dissociation of Al(CH3CH(CH2)CH3)2(Me-amd)* into Al(CH3CH(CH2)CH3)2* and Me-amd* on Al/Ni-terminated NiAl(110), Me-amd: N,N'-dimethylacetamidinate
functional: rev-vdW-DF2
stretched Al-N bond length in the TS geometry (bond breaking): 2.57 angstrom
absolute value of the transition-state imaginary frequency, frozen slab: 37 cm^-1
net Bader charge of the adsorbate at the transition state: -0.34 e
zero-point vibrational energy correction to the forward reaction barrier: -0.03 eV